First-principles data

| Crystal | Space group | Case | Functional | Remark | Result |
|---|---|---|---|---|---|
| unsaturated bond on a Ga atom bonded to three N atoms, close to the interface of SiO₂ on the polar faces of Al₀.₂₅Ga₀.₇₅N | - | 0.6 Å into the Al0.25Ga0.75N from interface 1, the metal face, (0001), of Al0.25Ga0.75N against SiO2, total charge 0, reaction: among the atoms of Ga• + H2O, a step that breaks Ga-O and O-H and forms Al-O, Ga-H, Ga-O and Ga-O | HISS | one path at one site in one model; an end point may not be fully relaxed; may include a change elsewhere in the stack; the end is hardly a minimum; the reactants have a lower arrangement; the products have a lower arrangement; not checked against measurements | reaction energy 1.97 eV |
| H_i in amorphous InGaZnO₄ with a low mass density of 4.75 g/cm³ | - | 168-atom sample no. 3 | HSE06 + transition-state theory with r²SCAN prefactors | a learned potential made the glass; the activation energy is too high, to judge by measurements | log₁₀ D_eff (cm² s⁻¹) at 100 °C, accounting for trapping in charge state -1, with the Fermi level at the conduction-band minimum -22.6; log₁₀ D_eff (cm² s⁻¹) at 200 °C, accounting for trapping in charge state -1, with the Fermi level at the conduction-band minimum -18.1; log₁₀ D_eff (cm² s⁻¹) at 300 °C, accounting for trapping in charge state -1, with the Fermi level at the conduction-band minimum -15.3; log₁₀ D_eff (cm² s⁻¹) at 400 °C, accounting for trapping in charge state -1, with the Fermi level at the conduction-band minimum -13.2 |
| ruthenium monosilicide | No. 221 | palladium interstitial | optB86b-vdW on r²SCAN geometries | not checked against measurements; it pushes an atom of Si off its site | solution energy of Pd relative to bulk Pd 6.87 eV |
| α-cristobalite SiO2(101) with 4.9 single silanols per nm² | - | band of the bend of OH bonded to Si (the higher in wavenumber of 2 such; one mode per cell) at the reacting site before the step O-Ru(C5H5)* + HCOOH → O-Ru(O2CH)* + CpH (earlier: RuCp2 binds at O-H and loses Cp as CpH), 1.6 nm² cell | r²SCAN+rVV10 | not checked against measurements | infrared intensity I⊥ (per cell, field perpendicular to the surface plane) 46 km/mol |
| amorphous indium gallium zinc oxide with an atomic ratio of In:Ga:Zn = 3:2:1 | - | Ga atom (neighbours O at 1.79, 1.80, 1.83 and 1.95 Å; nearest metal In at 3.02 Å; 2.36 Å from the defect) at interstitial H (charge +1; as a hydroxyl; nearest metals Ga at 2.4 Å, In at 2.5 Å, In at 2.8 Å, In at 2.9 Å and In at 3.0 Å) | HSE06 ΔSCF on r²SCAN geometries | not checked against measurements; a learned potential made the glass; without the cell's charged background, about 0.2 eV higher per unit of positive charge | Ga 2p BE shift vs. mean Ga BE of the defect-free film 0.29 eV |
| polar o-HfO₂ co-doped on the cation sublattice with Ba (6.25%) and W (6.25%) | - | stress-free, one quasi-random Hf28Ba2W2O64 cell | HSE | not checked against measurements | average high-frequency dielectric constant ε∞ 4.45 |
| protolysis reaction Ti(CH₃)Cl₃(g) + (CH₃)₃CNH₂(g) → Ti((CH₃)₃CNH)(CH₃)Cl₂(g) + HCl(g) | - | - | ωB97X-D3(BJ) | - | ΔS‡ (298 K, 1 bar, singlet path, vs. separated reactants) -169.3 J/(mol K); vibrational zero-point component of Δ‡H on the singlet PES referenced to the separated reactants -12.7 kJ mol⁻¹ |
| Si(110) with adsorbed H covering the rest of the surface | - | band of the symmetric Ge-H stretch of GeH3 bonded to Ge (2 modes per cell) at the reacting site after the step Ge2H6(g) → GeH3* + GeH3* (at two bonded surface atoms (bare Ge and bare Ge)), 1.3 nm² cell | r²SCAN+rVV10 | the product may have lower forms | intensity-weighted band centre (harmonic) 2114 1/cm; anharmonicity-corrected wavenumber (Morse model) 2036 1/cm; harmonic band position after H → D exchange 1499 1/cm |
| bare monoclinic ZrO2(001) | - | ordered monolayer of the alcohol C4H10O (R-OH → RO* + H*, R = butyl, H* on a surface anion) | BEEF-vdW on rev-vdW-DF2 geometries | this kind of calculation missed its lab check | preferred areal density based on per-molecule energy (2.48 versus 3.73) 2.48 molecules/nm² |
| vacancy-compensated Sc-doped Pca2₁ HfO₂, Sc on 6.25% of cation sites and vacancies on 1.56% of O sites | - | clamped to the polar phase's (111) plane at -1% biaxial strain, in its own lowest orientation, one quasi-random Hf30Sc2O63 cell | GGA-PBEsol | not checked against measurements | energy above the polar Pca2_1 film -0.6 meV per formula unit |
| Si–O scission by H₃PO₄(aq) + H₃O⁺(aq) in borosilicate glass modeled as the Si(OH)₃–OB(OH)₂ cluster | - | 3 further explicit waters, etchant at 1 mol/L, its parts already together, associative path | ωB97M-V/SMD//B3LYP-D4 | this method missed its lab check | largest free energy barrier at 25 °C measured from the reactants or any preceding minimum 65.9 kJ mol⁻¹; log10 of the pseudo-first-order Eyring rate constant per bond in s⁻¹ at 25 °C and 1 mol/L preassociated etchant 1.3 |
| amorphous Si₂N₂O network | - | reaction Si-N + CH3OH → Si-OCH3 + H-N of one molecule with one Si-N bond, at one 1.74 Å bond picked for a low product, with the attacked Si bonded to 1 O and 3 N, and the leaving N to 3 Si at angles of 115° and 121° to the bond | r²SCAN+rVV10 | a learned potential made the glass | calculated supercell bandgap at the Γ point prior to insertion of the molecule 3.21 eV; calculated zone-center band gap of the supercell with the intact molecule next to the reaction site 3.31 eV |
| clean Rh(111) surface | - | gain peak (mostly the umbrella of CH3 bonded to C) in the infrared difference spectrum (after less before, reacting groups only, field normal to the surface, 20 cm-1 line width) of the step ZnEt2 → ZnEt* + Et*, 1.0 nm² cell | r²SCAN+rVV10 | such values missed their lab check in r2SCAN+rVV10; the product may have lower forms | ν̃_harm 1389 1/cm |
| BeO with 25% cation-site Mg doping in the layered-hexagonal (h-BN-type) phase, layers held planar | - | stress-free, one quasi-random Be36Mg12O48 cell | r²SCAN | not checked against measurements | energy relative to the wurtzite phase 228.9 meV per formula unit |
| amorphous indium gallium zinc oxide with an atomic ratio of In:Ga:Zn = 1:1:2 | - | O atom (bonded to 1 Ga and 2 Zn; to 1 Ga and 3 Zn without the defect; 2.87 Å from the defect) at an O vacancy holding two H (charge 0; as two H on metals; the missing O was bonded to 1 In, 1 Ga and 2 Zn; nearest metals In at 2.1 Å, Zn at 2.1 Å, Zn at 2.1 Å, Ga at 2.5 Å and Zn at 3.4 Å) | HSE06 on r²SCAN geometries | such values missed their lab check; a learned potential made the glass | ¹⁷O quadrupolar coupling constant C_Q 5.88 MHz |
| the aqueous cleavage of the Si-Si bond of SiF3-Si(SiH3)2GeH3 (a cluster model of SiGe) by F⁻ | - | 3 further explicit waters, etchant at 1 mol/L, associative path | ωB97M-V/C-PCM//B3LYP-D4 | this method missed its lab check | ΔG for forming the first intermediate, an adduct, from the separate reactants at 25 °C -26.7 kJ mol⁻¹; ΔG_TS2 relative to the free reactants (Si-O bond forming, T = 25 °C) -12.8 kJ mol⁻¹; G(INT2, adduct) − G(separated reactants) at 25 °C -17.3 kJ mol⁻¹; relative Gibbs energy of IM3 at 25 °C (bond broken, new group bound to the center, separated reactants = 0) -5.4 kJ mol⁻¹; relative free energy of the product complex (PC) at 25 °C, with the sum of the isolated reactants set to zero -121.0 kJ mol⁻¹ |
| aqueous cleavage of the Si-Si bond of SiF3-SiH2BH3⁻ (a cluster model of boron-doped silicon) by water | - | 3 further explicit waters, in pure water, associative path | r²SCAN-D4/SMD//B3LYP-D4 | this method missed its lab check | G_rel of the reactant complex (RC) at 25 °C, with the infinitely separated reactants set to zero 20.1 kJ mol⁻¹; ΔG_TS1 vs. isolated reactants (Si–O bond making plus 2 H transfers, T = 25 °C) 48.9 kJ mol⁻¹; free energy ΔG of the reaction intermediate referenced to infinitely separated reactants (adduct, 25 °C) 33.3 kJ mol⁻¹; ΔG(TS2) vs. separated reactants (Si-Si breaks, H transfer, 25 °C) 112.7 kJ mol⁻¹; relative free energy of the product complex (PC) at 25 °C, with the sum of the isolated reactants set to zero -81.7 kJ mol⁻¹ |
| polar orthorhombic Hf₀.₅Zr₀.₅O₂ (S.G. 29, Pca21), 1.56% O site vacancies, uncompensated | - | clamped to the polar phase's (111) plane at +2% biaxial strain, in its own lowest orientation, one quasi-random Hf16Zr16O63 cell | HSE06 on r²SCAN+rVV10 geometries | not checked against measurements | calculated E_gap (counting any defect levels) 2.4 eV |
| O vacancy near the interface of HfO2/SiO2 on Si(001) (model 2) | - | 1.1 Å into the amorphous HfO2 from interface 3, the second interface of SiO2 with HfO2, at a site bonded to 2 Hf + 1 Si, Fermi level at the VBM of Si, against O2 molecules | HSE | one site in one model; not checked against measurements | formation energy of the defect with charge q = +1 5.84 eV; formation energy of the defect with charge q = 0 5.53 eV |
| (110) surface of tungsten with a 2×1 superstructure of oxygen in threefold hollows at half-monolayer coverage | - | surface W atom (bonded to O and 10 W, and to Si of the adsorbate; 1.1 Å below the adsorbate-free surface's top heavy atom) beside the adsorbed product of the step SiH3(NiPr2) → SiH3* + NiPr2*, coverage 0.88 per nm² | r²SCAN ΔSCF on r²SCAN+rVV10 geometries | its lab check passed, but had no case like this; the product may have lower forms | binding energy of the W 4f7/2 photoemission line (zero at the Fermi level, calibrated using one measured line) 31.31 eV; W 4f7/2 binding energy shift relative to the substrate peak -0.08 eV; W 4f7/2 CLS in the initial-state approximation, relative to the substrate peak 0.05 eV; ΔBE_final(W 4f7/2) vs. substrate peak -0.13 eV |
| second intermediate in the aqueous cleavage of the Si-Si bond of SiF-Si at a corner of a ten-atom cage cut from silicon and capped with H, as on a (111) face (a cluster model of silicon) by acid hydrolysis with H3O⁺ | - | 3 further explicit waters, etchant at 1 mol/L, associative path; at this point: with the bond broken and a new group on the center | ωB97M-V/SMD//B3LYP-D4 | - | intrinsic atomic orbital (IAO) charge on the Si center 1.13 e; leaving Si atom charge (IAO) -0.21 e; Wiberg bond index (WBI) for the new Si-O bond 0.73 |
| InAl₃P₄ | No. 215 | silver interstitial, an ordered alloy, in the growth that favours it most, with chemical potentials relative to the elements of 0 eV for Ag | r²SCAN with HSE06 band edges | a lower state may be missing; the defect may not keep this charge in a larger cell; not checked against measurements | formation energy in the +2 charge state with the Fermi level at the valence band maximum 1.58 eV |
| atomic Al adsorbed on Al-terminated Al3Ti(110) precovered with 17.1 Al per nm² | - | 1.4 nm² cell | rev-vdW-DF2 | the surface itself rearranges; the layer rearranges into a higher form than its reference, and a lower one may exist | Bader charge on the adsorbate (net) 0.08 e; change in surface work function after adsorption -0.07 eV; maximum harmonic vibrational wavenumber of the adsorbate 224 1/cm |
| gas-phase conversion of GeCl₄ to GeCl₃NHC(CH₃)₃ via protonolysis by (CH₃)₃CNH₂ with release of HCl | - | - | transition-state theory with Eckart tunneling on ωB97M-V//ωB97X-D3(BJ) | this method missed its lab check on rates | log10 of the reaction efficiency k/k_coll at 100 °C in the high-pressure limit -11.8; log10 of the reaction efficiency k/k_coll at 200 °C in the high-pressure limit -10.6; log10 of the reaction efficiency k/k_coll at 300 °C in the high-pressure limit -9.8; log10 of the reaction efficiency k/k_coll at 400 °C in the high-pressure limit -9.2 |